CdTe(110) (F-43m)/CaTe(100) (Fm-3m) by r2SCAN+rVV10 → work of separation 0.422 J/m², shortest distance across 2.99 Å, interface dipole 0.843 eV
P4/nmm BiOF(001) on P-3m1 MgO2H2(0001) by r2SCAN+rVV10 → work of separation 0.397 J/m², shortest distance across 1.79 Å, interface dipole 0.676 eV
Nb(110) (Im-3m)/CuInO2(01-12) (R-3m) by r2SCAN+rVV10 (remark: this method failed a lab check: work of separation) → work of separation 2.90 J/m²
HfGeO4(001) (I4_1/a)/ZnWO4(010) (P2/c) by r2SCAN+rVV10 → work of separation 0.917 J/m², shortest distance across 2.24 Å, interface dipole 0.829 eV
SrTl(110) (Pm-3m)/Zr3O(0001) (R-3c), coincidence cell 3 by r2SCAN+rVV10 → work of separation 2.13 J/m², shortest distance across 3.04 Å, contact potential -1.26 eV
ScAl3(100) (Pm-3m)/Hf2Si(001) (I4/mcm) by r2SCAN+rVV10 → work of separation 3.98 J/m², shortest distance across 2.84 Å, contact potential 0.142 eV
NaMgAs(001) (P4/nmm)/CuGaS2(110) (I-42d) by r2SCAN+rVV10 → work of separation 0.419 J/m², shortest distance across 2.51 Å, interface dipole -1.43 eV
AgBr(100) (Fm-3m)/BaMg2Bi2(0001) (P-3m1) by r2SCAN+rVV10 → work of separation 0.876 J/m², shortest distance across 2.60 Å, interface dipole 1.14 eV